Computed values

| crystal | symmetry | system | method | remark | result |
|---|---|---|---|---|---|
| Cl4 I1 Rb5 | C2/m | (010) slab, 9.4 Å thick film | DFT (r2SCAN) | - | γ_surf 0.23 J/m^2 |
| Hf2 S2 Se4 Ti1 | C2/m | ultrathin sheet, 1L nanosheet | HSE06+D3 | - | calculated energy band gap 0.95 eV |
| BaCaSi | Pnma | - | r2SCAN+rVV10 | - | calculated Eg^dir 0.405 eV |
| Al6 Co1 Ni2 Ru3 | I4/mmm | neutral Al-on-Ru antisite (site 2 of 2), 24 atoms per supercell | DFT (r2SCAN) | - | electronic DOS in a window of about ±0.4 eV centered on the Fermi energy 0.328 states/eV per atom |
| Au2 Ba1 Ge1 Te4 | I222 | (010) slab, 7.9 Å thick film | optPBE-vdW | - | valence band maximum below the vacuum level 5.70 eV |
| CaZrCu2 | P4/mmm | Ta substituting for Zr, 1 in 8 | DFT (r2SCAN) | - | a-axis length 3.359 Å; c lattice constant 6.876 Å; ⟨dNN⟩ (dopant site, 8-fold coordination) 2.627 Å; volumetric strain based on volume per atom -1.151 % |
| Ge2STe | Pmc21 | sheet, 2 layers | DFT (LDA) | doubtful | EA 3.79 eV |
| C2 N4 Nb5 W1 | P3m1 | neutral Nb vacancy defect (site 4 of 5), 48 atoms per supercell | r2SCAN+D3(BJ)-ATM | - | electronic DOS in a window of about ±0.4 eV centered on the Fermi energy 0.260 states/eV per atom |
| Co1 Ga1 Li1 Ta1 | F-43m | Hf on the Ta site, sublattice concentration 1/8 | MS-PBEl | - | calculated maximum gap around the Fermi energy 1.112 eV; calculated electronic gap between occupied and empty levels 0.000 eV |
| Ta3Nb3Pt2 | R32 | - | DFT-PBEsol | - | electronic DOS in a window of about ±0.4 eV centered on the Fermi energy 1.014 states/eV per atom |
| Ag2 Ba1 In4 Rh1 | R-3m | - | DFT-PBEsol | - | electronic DOS in a window of about ±0.2 eV centered on the Fermi energy 0.410 states/eV per atom; modulus of rigidity (Hill average) 23.98 GPa; VRH Young's modulus 63.52 GPa; single-crystal elastic constant C11 118.9 GPa; single-crystal elastic constant C12 55.61 GPa; single-crystal elastic constant C13 37.02 GPa |
| Cu1 Fe2 Ni9 | P4/mmm | neutral H interstitial, 48-atom cell, μi = μi(pure element) | BEEF-vdW | doubtful: it includes the strain energy of another functional's geometry | E_form 0.37 eV |
| B1 O3 Sb1 | - | ultrathin sheet | HISS | - | EA 1.52 eV |
| Ag1 Au3 Pd4 Zn2 | Amm2 | - | DFT (r2SCAN) | - | formation energy -0.34 eV atom⁻¹ |
| In1 Se2 | C2/m | ultrathin sheet, 1L nanosheet | HLE16 | - | EA 6.06 eV |
| As4 Ru6 Y1 | P-6m2 | neutral Ru vacancy defect (12-fold site), 33-atom cell, μi = μi(pure element) | hybrid DFT (HSE06) | doubtful: it includes the strain energy of another functional's geometry | E_form 1.19 eV |